Simulation summary

| compound | space group | case | method | remark | mean electron mass [m_e] |
|---|---|---|---|---|---|
| Ba2Sb2O5 | P21/c | - | PBE | - | 0.57 |
| Ti2ZrSrBa2O9 | Cmmm | - | vdW-DF | - | 0.69 |
| HfSi2N4 | R3m | -3% biaxial strain in the (11-20) plane, other dimensions held | PBEsol | - | 0.50 |
| H12CuGeN2O6 | P-1 | - | r²SCAN | - | 3.38 |
| ordered Ga0.4Al0.6As | I-4m2 | - | r2SCAN+D3(BJ) | - | 0.16 |
| AlB5N6 | Amm2 | at 6 GPa | rev-vdW-DF2 | - | 0.46 |
| tetragonal LiH2N | - | -1.5% biaxial strain in the (110) plane | PBEsol | - | 0.55 |
| AlCrO2Cl2 | Pmm2 | +3% uniaxial strain along [010] | rev-vdW-DF2 | - | 1.17 |
| Cs2CdPbBr6 | Fm-3m | -1% biaxial strain in the (001) plane | PBEsol | - | 0.26 |
| Sc2Se2Te | - | 2D sheet | PBE | - | 0.55 |
| SbSBr | Pnma | +1.2% biaxial strain in the (100) plane | PBE+D3(BJ) | doubtful: the k-points may have missed a band edge, or a crossing of bands | 0.40 |
| zirconia | Ccce | on the lattice of TiO2 | PBEsol | - | 1.08 |